Simulation summary

r2SCAN predicts that an In atom (bonded to 5 O; 3.12 Å from the defect) at interstitial H (charge -1; as H on metal; nearest metals In at 1.8 Å, In at 2.0 Å, In at 3.1 Å, In at 3.4 Å and In at 3.4 Å) in non-crystalline In2O3 (remark: such values missed their lab check, which had only other elements; a learned potential made the glass; usually not the lowest form at this charge; includes a lasting rearrangement of the glass) has a ¹¹⁵In quadrupolar coupling constant C_Q of 237 MHz and a quadrupolar asymmetry parameter ηQ of 0.82.